Simulation summary

1. alpha-cristobalite SiO2(101) with 4.9 surface hydroxyls per nm² present as single silanols, reaction O-H* + Ru(tmm)(CO)3 → O-Ru(CO)3(tmm·H)* (Ru(tmm)(CO)3 = tricarbonyl(trimethylenemethane)ruthenium), 1.63 nm² surface unit cell: rev-vdW-DF2//r2SCAN+rVV10 (remark: not checked against measurements) reaction energy before product desorption, relative to the separated reactants -0.52 eV
2. W(110), with half a layer of O in threefold hollows (2×1), bis(ethylcyclopentadienyl)ruthenium adsorbed on a full inhibitor layer of (dimethylamino)trimethylsilane (bound by SiMe3(NMe2) → SiC3H9* + C2H6N*; 1.2 per nm²), less one molecule per cell,, 1.70 nm² cell, gas at 10 Pa: transition-state theory on optB88-vdW//r2SCAN+rVV10 (remark: not checked against measurements; with estimated vibrations) log₁₀ of the equilibrium fractional surface coverage of the undissociated molecule at 250 °C, reactions excluded -2.4
3. amorphous Si2N2O (1.7 NH2/nm², 3.4 OH/nm², 3.4 NH/nm²), reaction O-[C3H9Si]* + Hf(NMe2)4 → O-Hf(NMe2)3* + [C3H9Si]NMe2 (Hf(NMe2)4 = tetrakis(dimethylamido)hafnium) at a full inhibitor layer of (dimethylamino)trimethylsilane (bound by SiMe3(NMe2) + H* → SiC3H9* + C2H7N; 2.5 per nm²), less one molecule per cell,, 1.18 nm² surface unit cell: r2SCAN+rVV10 (remark: not checked against measurements; from a constrained structure, not a true saddle; its edge-sharing tetrahedra may be unusually reactive; one patch of a glass that a learned potential made; the slab has a lower form) energy of the transition state with respect to the separated reactants 1.62 eV, Ea from the adsorbed state 2.45 eV
4. NH2- and H-passivated Si(100)-(2×1) with one of each on every dimer and the NH2 groups lined up on a single side of the row, reaction MoCl5 → MoCl5* (in which the surface's Si-Si bond parts), 1.18 nm² surface unit cell: r2SCAN+rVV10 (remark: this method missed its lab check on barriers; includes a rearrangement of the surface; the adsorbed molecule has a nearly broken bond) Ea from the adsorbed state 1.76 eV
5. disordered RuO2 on Ru(0001) with an OH density of 3.8 nm⁻² (ruthenium native-oxide model), bis(ethylcyclopentadienyl)ruthenium adsorbed on a full inhibitor layer of butanethiol (bound by BuSH + OH* → C4H9S* + H2O; 3.8 per nm²), less one molecule per cell,, 1.57 nm² supercell, gas pressure 10 Pa: transition-state theory on rev-vdW-DF2//r2SCAN+rVV10 (remark: not checked against measurements; its electronic state is in doubt; one patch of a glass that a learned potential made; the reference layer relaxed to a lower form; with estimated vibrations) log₁₀ of the equilibrium fractional surface coverage of the undissociated molecule at 250 °C, reactions excluded -7.3
6. bare Ru(0001), reaction [C3H5O]* + Ru(tmm)(CO)3 → [C3H5O]Ru(tmm)(CO)2* + CO (Ru(tmm)(CO)3 = tricarbonyl(trimethylenemethane)ruthenium) at a full inhibitor layer of acetone (bound by acetone → C3H5O* + ½ H2; 4.4 per nm²), less one molecule per cell,, 1.57 nm² cell: rev-vdW-DF2//r2SCAN+rVV10 (remark: not checked against measurements; a product has no bond to the surface, and might desorb) reaction energy before product desorption, relative to the separated reactants -0.12 eV, overall energy change of reaction from isolated reactants to isolated products 1.38 eV
7. bare c-TaN(100) (distorted), reaction Ru(acac)3 → Ru(acac)2* + acac* (Ru(acac)3 = tris(acetylacetonato)ruthenium), 1.54 nm² supercell, gas pressure 10 Pa: transition-state theory on r2SCAN+rVV10 (remark: this method missed its lab check on sticking probabilities; from a constrained structure, not a true saddle; its electronic state is in doubt; the ideal slab's distortion is peculiar to this cell; with estimated vibrations) log10(k_rev/s⁻¹) at 250 °C -11.2
8. HfO2 (amorphous, 6.7 surface F per nm²), reaction F* + HfCl4 → Cl* + HfFCl3, 1.19 nm² supercell, gas pressure 10 Pa: transition-state theory on r2SCAN+rVV10 (remark: not checked against measurements; one patch of a glass that a learned potential made; the slab has a lower form) Arrhenius-form activation energy for release of the gaseous product from the surface at 250 °C 1.73 eV, log10 of the pre-exponential of the product desorption step in s⁻¹ at 250 °C 18.2, lg(k_des/s⁻¹) for gaseous product desorption, T = 250 °C 1.6
9. OH-covered wurtzite CoO(0001) (5.7 bridging OH/nm²) as a model for the native oxide on Co, reaction [C4H9O3P]* + MoO2Cl2 → Cl* + [C4H9O3P]MoO2Cl* at a full inhibitor layer of butylphosphonic acid (bound by BuPO3H2 → PC4H10O3* + H*; 2.8 per nm²), less one molecule per cell,, 1.40 nm² surface unit cell: HSE06-D3(BJ)//r2SCAN+rVV10 (remark: not checked against measurements; other bonds change too) reaction energy before product desorption, relative to the separated reactants -2.05 eV
10. bare CoSi2(111), ending in a Si-Co-Si trilayer, reaction [C4H9S]* + HfCl4 → Cl* + [C4H9S]HfCl3 at a full inhibitor layer of butanethiol (bound by BuSH → C4H9S* + H*; 3.6 per nm²), 1.10 nm² cell, gas at 10 Pa: transition-state theory on r2SCAN+rVV10 (remark: not checked against measurements; from a constrained structure, not a true saddle; with estimated vibrations) Arrhenius parameter Ea for the rate constant from the adsorbed state at 250 °C 0.68 eV, log10 of the forward prefactor in s⁻¹ at 250 °C, with the adsorbed state as the initial state 12.6, log10(k/s⁻¹) from the adsorbed state at 250 °C 6.1, log10 γ (γ = reaction probability per collision) at 250 °C -7.2
11. bare TiN(100) surface, trimethylgallium adsorbed on a full inhibitor layer of aniline (bound by aniline → C6H6N* + ½ H2; 4.5 per nm²), less one molecule per cell,, 1.78 nm² supercell, gas pressure 10 Pa: transition-state theory on optB88-vdW//r2SCAN+rVV10 (remark: not checked against measurements; with estimated vibrations) log₁₀ of the equilibrium fractional surface coverage of the undissociated molecule at 250 °C, reactions excluded -4.1
12. bare rhodium(111), reaction SiMe3(NMe2) → SiMe3* + NMe2* (SiMe3(NMe2) = (dimethylamino)trimethylsilane), 0.99 nm² supercell, gas pressure 10 Pa: transition-state theory on optB88-vdW//r2SCAN+rVV10 (remark: r2SCAN+rVV10 missed its lab check on sticking probabilities; from a constrained structure, not a true saddle; its electronic state is in doubt; r2SCAN+rVV10's magnetism here may be an artefact; with estimated vibrations) log10(k/s⁻¹) from the adsorbed state at 250 °C 10.5